* CF on an a-SiO2 surface with an OH density of 4.1 nm⁻², adsorbed without dissociation, 0.69/nm²: r²SCAN+rVV10 (remark: this method missed its lab check; one small patch, and a learned potential made the glass; the surface is metastable, as it has a lower form; at best metastable, as a reacted form is lower in r2SCAN+rVV10) E_ad (negative values indicate attraction to the surface) -0.50 eV